{"compound": "reaction [Mg(H2O)6]²⁺ + C2H4NO2⁻ ⇌ [Mg(C2H4NO2)(H2O)4]⁺ + 2 H2O in aqueous solution", "system": "ligand, in any protonation state: glycinate", "method": "r2SCAN-D4/SMD//B3LYP-D4 with no outer waters", "remark": "the same calculation in ωB97M-V/SMD missed its lab check; the method's mean absolute error on like measurements is 8.8 log units", "log10 of the binding constant at 25 °C": 8.3}
{"compound": "aqueous-phase ligand exchange [Cu(H2O)6]²⁺ + C2H3O2⁻ → [Cu(C2H3O2)(H2O)5]⁺ + H2O", "system": "ligand, in any protonation state: acetate", "method": "ωB97M-V/SMD//B3LYP-D4 with no outer waters", "remark": "this method missed its lab check; the method's mean absolute error on like measurements is 8.1 log units", "log10 of the binding constant at 25 °C": 10.2, "standard Gibbs energy of reaction at 25 °C [kJ/mol]": -58.3}
{"compound": "complex formation equilibrium [Fe(H2O)6]³⁺ + C4H4O5²⁻ ⇄ [Fe(C4H4O5)(H2O)4]⁺ + 2 H2O in aqueous medium", "system": "ligand, in any protonation state: L-malate", "method": "r2SCAN-D4/SMD//B3LYP-D4 with 12 explicit outer waters", "remark": "the same calculation in ωB97M-V/SMD missed its lab check; the method's mean absolute error on like measurements is 1.9 log units", "log10 of the binding constant at 25 °C": 13.7}
{"compound": "formation of [Ru(C10H8N2)(H2O)4]³⁺ from [Ru(H2O)6]³⁺ and C10H8N2 in aqueous solution with release of 2 H2O", "system": "ligand, in any protonation state: 2,2′-bipyridine", "method": "ωB97M-V/C-PCM//B3LYP-D4 with no outer waters", "remark": "the same calculation in ωB97M-V/SMD missed its lab check", "log10 of the binding constant at 25 °C": 30.5}
{"compound": "stepwise complex formation equilibrium [VF5(H2O)] + F⁻ ⇌ [VF6]⁻ + H2O in aqueous medium", "method": "LC-ωPBE-D3(BJ)/SMD//B3LYP-D4 with no outer waters", "remark": "the same calculation in ωB97M-V/SMD missed its lab check; the method's mean absolute error on like measurements is 8.8 log units", "log10 of the binding constant at 25 °C": 22.8}
{"compound": "aqueous complex formation ([Zn(H2O)6]^2+ + C3H2O4^2- = [Zn(C3H2O4)(H2O)4] + 2 H2O)", "system": "ligand, in any protonation state: malonate", "method": "DLPNO-CCSD(T)/CBS//B3LYP-D4 plus ωB97M-V/SMD solvation with no outer waters", "remark": "the same calculation in ωB97M-V/SMD missed its lab check; the method's mean absolute error on like measurements is 9.5 log units", "log10 of the binding constant at 25 °C": 14.5}
{"compound": "aqueous-phase ligand exchange [Hg(H2O)6]²⁺ + NO3⁻ → [Hg(NO3)(H2O)5]⁺ + H2O", "system": "ligand, in any protonation state: nitrate", "method": "r2SCAN-D4/SMD//B3LYP-D4 with 12 explicit outer waters", "remark": "the same calculation in ωB97M-V/SMD missed its lab check; the method's mean absolute error on like measurements is 1.9 log units", "log10 of the binding constant at 25 °C": 2.7}
{"compound": "formation of [In(CH3N5)(OH)(H2O)4]²⁺ from [In(H2O)6]³⁺ and CH2N5⁻ in aqueous solution with release of H2O", "system": "ligand, in any protonation state: 5-aminotetrazolate", "method": "DLPNO-CCSD(T)/CBS//B3LYP-D4 plus ωB97M-V/SMD solvation with no outer waters", "remark": "the same calculation in ωB97M-V/SMD missed its lab check; the method's mean absolute error on like measurements is 9.5 log units", "log10 of the binding constant at 25 °C": 11.4}
{"compound": "coordination of the NCS⁻ anion to [Cu(H2O)4]⁺ in water to yield neutral [Cu(NCS)(H2O)3] and release one H2O", "system": "ligand, in any protonation state: thiocyanate", "method": "PBE0-D3(BJ)/SMD//B3LYP-D4 with 12 explicit outer waters", "remark": "the same calculation in ωB97M-V/SMD missed its lab check; the method's mean absolute error on like measurements is 2.2 log units", "log10 of the binding constant at 25 °C": 6.4}
{"compound": "C2H3N3 binding to [Zn(H2O)6]²⁺ in water (giving [Zn(C2H3N3)(H2O)5]²⁺ + H2O)", "system": "ligand, in any protonation state: 1,2,3-triazole", "method": "ωB97M-V/C-PCM//B3LYP-D4 with no outer waters", "remark": "the same calculation in ωB97M-V/SMD missed its lab check", "log10 of the binding constant at 25 °C": 0.6}
{"compound": "[Bi(H2O)8]^3+ + C3H4N2 <=> [Bi(C3H4N2)(H2O)7]^3+ + H2O (aqueous)", "system": "ligand, in any protonation state: imidazole", "method": "ωB97M-V/SMD//B3LYP-D4 with no outer waters", "remark": "this method missed its lab check; the method's mean absolute error on like measurements is 8.1 log units", "log10 of the binding constant at 25 °C": 3.4, "standard Gibbs energy of reaction at 25 °C [kJ/mol]": -19.7}
{"compound": "formation of [Y(NO3)(H2O)7]²⁺ from [Y(H2O)8]³⁺ and NO3⁻ in aqueous solution with release of H2O", "system": "ligand, in any protonation state: nitrate", "method": "r2SCAN-D4/SMD//B3LYP-D4 with no outer waters", "remark": "the same calculation in ωB97M-V/SMD missed its lab check; the method's mean absolute error on like measurements is 8.8 log units", "log10 of the binding constant at 25 °C": 2.4}
{"compound": "formation of [Ga(C3H7NO2)(OH)(H2O)4]²⁺ from [Ga(H2O)6]³⁺ and C3H6NO2⁻ in aqueous solution with release of H2O", "system": "ligand, in any protonation state: β-alaninate", "method": "ωB97M-V/C-PCM//B3LYP-D4 with no outer waters", "remark": "the same calculation in ωB97M-V/SMD missed its lab check", "log10 of the binding constant at 25 °C": 35.2}
{"compound": "coordination of the NO3⁻ anion to [In(NO3)2(H2O)4]⁺ in water to yield neutral [In(NO3)3(H2O)3] and release one H2O", "system": "ligand, in any protonation state: nitrate", "method": "r2SCAN-D4/SMD//B3LYP-D4 with 12 explicit outer waters", "remark": "the same calculation in ωB97M-V/SMD missed its lab check; the method's mean absolute error on like measurements is 1.9 log units; a species may have a lower form", "log10 of the binding constant at 25 °C": -0.9}
{"compound": "formation of [Al(HO2)(H2O)5]²⁺ from [Al(H2O)6]³⁺ and HO2⁻ in aqueous solution with release of H2O", "system": "ligand, in any protonation state: peroxide", "method": "ωB97M-V/SMD//B3LYP-D4 with 12 explicit outer waters", "remark": "this method missed its lab check; the method's mean absolute error on like measurements is 1.8 log units", "log10 of the binding constant at 25 °C": 6.6, "standard Gibbs energy of reaction at 25 °C [kJ/mol]": -37.5}
{"compound": "formation of [In(CH3S)(H2O)5]²⁺ from [In(H2O)6]³⁺ and CH3S⁻ in aqueous solution with release of H2O", "system": "ligand, in any protonation state: methanethiolate", "method": "PBE0-D3(BJ)/SMD//B3LYP-D4 with no outer waters", "remark": "the same calculation in ωB97M-V/SMD missed its lab check; the method's mean absolute error on like measurements is 8.8 log units", "log10 of the binding constant at 25 °C": 27.0}
{"compound": "the aqueous equilibrium [Mg(H2O)6]²⁺ + NH2OH ⇌ [Mg(NH2OH)(H2O)5]²⁺ + H2O", "system": "ligand, in any protonation state: hydroxylamine", "method": "PBE0-D3(BJ)/SMD//B3LYP-D4 with 12 explicit outer waters", "remark": "the same calculation in ωB97M-V/SMD missed its lab check; the method's mean absolute error on like measurements is 2.2 log units", "log10 of the binding constant at 25 °C": 0.6}
{"compound": "aqueous-phase ligand exchange [Fe(CH3N5)(OH)(H2O)4]²⁺ + CH2N5⁻ → [Fe(CH3N5)2(OH)2(H2O)2]⁺ + H2O", "system": "ligand, in any protonation state: 5-aminotetrazolate", "method": "PBE0-D3(BJ)/SMD//B3LYP-D4 with no outer waters", "remark": "the same calculation in ωB97M-V/SMD missed its lab check; the method's mean absolute error on like measurements is 8.8 log units", "log10 of the binding constant at 25 °C": 10.2}
{"compound": "the aqueous equilibrium [Co(NH3)4(H2O)2]³⁺ + NH3 ⇌ [Co(NH3)5(H2O)]³⁺ + H2O", "method": "r2SCAN-D4/SMD//B3LYP-D4 with no outer waters", "remark": "the same calculation in ωB97M-V/SMD missed its lab check; the method's mean absolute error on like measurements is 8.8 log units", "log10 of the binding constant at 25 °C": 9.0}
{"compound": "reaction of [PtCl(H2O)3]⁺ with Cl⁻ in water to give dissolved [PtCl2(H2O)2] and H2O", "method": "r2SCAN-D4/SMD//B3LYP-D4 with no outer waters", "remark": "the same calculation in ωB97M-V/SMD missed its lab check; the method's mean absolute error on like measurements is 8.8 log units", "log10 of the binding constant at 25 °C": 16.0}
{"compound": "the aqueous equilibrium [Au(H2O)2]⁺ + Cl⁻ ⇌ [AuCl(H2O)] + H2O", "method": "ωB97M-V/SMD//B3LYP-D4 with 12 explicit outer waters plus a DLPNO-CCSD(T) correction found without them", "remark": "the same calculation in ωB97M-V/SMD missed its lab check; the method's mean absolute error on like measurements is 2.3 log units", "log10 of the binding constant at 25 °C": 10.0}
{"compound": "formation of [In(C2H3O2)(H2O)5]²⁺ from [In(H2O)6]³⁺ and C2H3O2⁻ in aqueous solution with release of H2O", "system": "ligand, in any protonation state: acetate", "method": "PBE0-D3(BJ)/SMD//B3LYP-D4 with no outer waters", "remark": "the same calculation in ωB97M-V/SMD missed its lab check; the method's mean absolute error on like measurements is 8.8 log units", "log10 of the binding constant at 25 °C": 13.3}
{"compound": "reaction of [Sn(H2O)5]²⁺ with C3H4N2 in water to give [Sn(C3H4N2)(H2O)3]²⁺ and 2 H2O", "system": "ligand, in any protonation state: pyrazole", "method": "DLPNO-CCSD(T)/CBS//B3LYP-D4 plus ωB97M-V/SMD solvation with no outer waters", "remark": "the same calculation in ωB97M-V/SMD missed its lab check; the method's mean absolute error on like measurements is 9.5 log units", "log10 of the binding constant at 25 °C": 3.2}
{"compound": "reaction [Fe(C2H5NO2)(OH)(H2O)4]²⁺ + C2H4NO2⁻ ⇌ [Fe(C2H4NO2)2(H2O)2]⁺ + 3 H2O in aqueous solution", "system": "ligand, in any protonation state: glycinate", "method": "r2SCAN-D4/SMD//B3LYP-D4 with 12 explicit outer waters", "remark": "the same calculation in ωB97M-V/SMD missed its lab check; the method's mean absolute error on like measurements is 1.9 log units", "log10 of the binding constant at 25 °C": 6.2}
{"compound": "the aqueous equilibrium [Zn(H2O)6]²⁺ + C3H10N2 ⇌ [Zn(C3H10N2)(H2O)4]²⁺ + 2 H2O", "system": "ligand, in any protonation state: 1,3-diaminopropane", "method": "PBE0-D3(BJ)/SMD//B3LYP-D4 with 12 explicit outer waters", "remark": "the same calculation in ωB97M-V/SMD missed its lab check; the method's mean absolute error on like measurements is 2.2 log units", "log10 of the binding constant at 25 °C": 9.5}
{"compound": "aqueous-phase ligand exchange [Ru(H2O)6]²⁺ + C3H3N2⁻ → [Ru(C3H4N2)(OH)(H2O)4]⁺ + H2O", "system": "ligand, in any protonation state: imidazole", "method": "r2SCAN-D4/SMD//B3LYP-D4 with no outer waters", "remark": "the same calculation in ωB97M-V/SMD missed its lab check; the method's mean absolute error on like measurements is 8.8 log units", "log10 of the binding constant at 25 °C": 21.3}
{"compound": "aqueous equilibrium [SnF3]⁻ + F⁻ ⇌ [SnF4]²⁻", "method": "r2SCAN-D4/SMD//B3LYP-D4 with 12 explicit outer waters", "remark": "the same calculation in ωB97M-V/SMD missed its lab check; the method's mean absolute error on like measurements is 1.9 log units", "log10 of the binding constant at 25 °C": -2.1}
{"compound": "aqueous equilibrium [In(SO4)(H2O)5]⁺ + SO4²⁻ ⇌ [In(SO4)2(H2O)4]⁻ + H2O", "system": "ligand, in any protonation state: sulfate", "method": "PBE0-D3(BJ)/SMD//B3LYP-D4 with 12 explicit outer waters", "remark": "the same calculation in ωB97M-V/SMD missed its lab check; the method's mean absolute error on like measurements is 2.2 log units", "log10 of the binding constant at 25 °C": 1.6}
{"compound": "aqueous complex formation ([Cu(H2O)6]^2+ + C5H7NO4^2- = [Cu(C5H7NO4)(H2O)3] + 3 H2O)", "system": "ligand, in any protonation state: L-glutamate", "method": "ωB97M-V/SMD//B3LYP-D4 with 12 explicit outer waters", "remark": "this method missed its lab check; the method's mean absolute error on like measurements is 1.8 log units", "log10 of the binding constant at 25 °C": 10.1, "standard Gibbs energy of reaction at 25 °C [kJ/mol]": -57.7}
{"compound": "aqueous-phase ligand exchange [Ba(H2O)9]²⁺ + HO2⁻ → [Ba(HO2)(H2O)8]⁺ + H2O", "system": "ligand, in any protonation state: peroxide", "method": "PBE0-D3(BJ)/SMD//B3LYP-D4 with no outer waters", "remark": "the same calculation in ωB97M-V/SMD missed its lab check; the method's mean absolute error on like measurements is 8.8 log units", "log10 of the binding constant at 25 °C": 3.8}
{"compound": "reaction [ZrF5(H2O)]⁻ + F⁻ ⇌ [ZrF6]²⁻ + H2O in aqueous solution", "method": "r2SCAN-D4/SMD//B3LYP-D4 with no outer waters", "remark": "the same calculation in ωB97M-V/SMD missed its lab check; the method's mean absolute error on like measurements is 8.8 log units", "log10 of the binding constant at 25 °C": 16.8}
{"compound": "reaction [Cd(H2O)7]²⁺ + H3SiO4⁻ ⇌ [Cd(H3SiO4)(H2O)5]⁺ + 2 H2O in aqueous solution", "system": "ligand, in any protonation state: silicate", "method": "PBE0-D3(BJ)/SMD//B3LYP-D4 with 12 explicit outer waters", "remark": "the same calculation in ωB97M-V/SMD missed its lab check; the method's mean absolute error on like measurements is 2.2 log units", "log10 of the binding constant at 25 °C": 5.0}